Task: estimate the RPBE on r²SCAN+rVV10 geometries result for the TiN/o-Hf0.5Zr0.5O2/TiN stack in short circuit ((001)-oriented Pca2_1 film, Ti-terminated (111) electrodes) (8 cation planes thick, ordered alloy, rock-salt TiN strained to fit the film, abrupt single-domain model, polarization counted from cubic fluorite, with Sc in place of all the outermost cations and 1/2 O removed for each outermost cation at its top interface, at the bottom electrode) (remark: the same calculation in r2SCAN+rVV10 missed its lab check; electrons in the film probably pin an interface's barrier; includes any change in the interface's bonding).
Answer: change in the electron barrier on polarization switching (pointing away from the electrode minus toward it) 0.41 eV

Q: What does RPBE on r²SCAN+rVV10 geometries give for a shorted FeCAP made of (001)-oriented Pca21 Hf0.5Zr0.5O2 and W(110) electrodes (8 cation planes thick, ordered alloy, bcc W strained to fit the film, abrupt single-domain model, polarization counted from cubic fluorite, with Ti in place of the metal of the electrode's first plane at its top interface, at the bottom electrode) (remark: the same calculation in r2SCAN+rVV10 missed its lab check; a band edge is near the Fermi level in r2SCAN+rVV10, so carriers may spill into the film; electrons in the film probably pin an interface's barrier; includes any change in the interface's bonding)?
A: The change in the electron barrier on polarization switching (pointing away from the electrode minus toward it) is -0.64 eV.